Calculated properties

Within GGA-PBEsol, Ga5AlP6 in No. 6 ((001)-plane biaxial strain: -3%) is found to have a longest P bond length in the first coordination shell of 2.357 Å and a (001) out-of-plane strain of 1.506 %.

tungsten diphosphide (WP2) in No. 12 ((001)-plane biaxial strain: -1%) was studied in GGA-PBE, where its longest P bond length in the first coordination shell equals 2.772 Å and its (001) out-of-plane strain equals 0.659 %.

Within GGA-PBE, CuGaPCl in No. 24 ((001)-plane biaxial strain: -0.5%) is found to have a longest P bond length in the first coordination shell of 2.302 Å and a (001) out-of-plane strain of 0.258 %.

InAl2GaPAs3 in No. 6 ((001)-plane biaxial strain: +1.5%) was studied in GGA-PBEsol, where its longest P bond length in the first coordination shell equals 2.555 Å and its (001) out-of-plane strain equals -0.832 %.